Computed values

CCSD(T)//ωB97X-D3(BJ) gives the gas-phase dissociative electron attachment e⁻ + MoMe3 → MoMe2 + CH3⁻ (remark: not checked against measurements) a reaction threshold energy from thermochemistry at 0 K of 2.43 eV.